compound	symmetry	theory	remark	energy of formation [eV per atom]
CMo$_2$N$_3$Ti$_2$	Imm2, orthorhombic	OFR2	doubtful: it includes the strain energy of another functional's geometry	-1.0
Ce$_2$N$_2$Te	P$\bar{3}$m1, trigonal	RPA@r2SCAN	-	-1.6